{"compound": "HF assisted by trifluoroacetic acid at T = 120 °C and P = 10000 Pa", "method": "PySCF (B3LYP, small basis)", "remark": "the pressure is the additive's, beside 1,000 Pa of HF", "helper-assisted transition-state energy on nitride [eV]": -0.44, "fraction of the nitride etch rate due to the additive": 1, "E_TS (additive-assisted, on oxide) [eV]": 0.11, "log10 of the nitride removal rate by etching (nm/min)": 0.06, "log₁₀(selectivity for nitride)": 6.53}